{"formula": "SnH₃Cl···AlH₂Cl product complex formed by gas-phase ligand exchange between SnH₂Cl₂ and AlH₃", "case": "spin singlet", "xc": "r2SCAN-D4//ωB97X-D3(BJ)", "remark": "not checked against measurements", "enthalpy at 298 K with respect to the infinitely separated reactants [kJ mol⁻¹]": -139.9}
{"formula": "the reactant complex of the gas-phase reaction Hf(N(CH3)2)3Cp + HOSiH2OSiH2OH → Hf(OSiH2OSiH2OH)(N(CH3)2)2Cp + HN(CH3)2", "case": "singlet; path: direct proton transfer from the second OH; second reactant: a molecular model of a pair of neighbouring silanols; surface modeled: silica", "xc": "ωB97M-V//ωB97X-D3(BJ)", "remark": "not checked against measurements", "enthalpy at 298 K with respect to the infinitely separated reactants [kJ mol⁻¹]": -83.6}